Computed values

AuGeLa2 in Amm2, at the lattice parameters of La2RhGe by r2SCAN meta-GGA → dimensionless electron–phonon coupling λel-ph 0.655, electron mean free path (EMFP) at 300 K 3.447 nm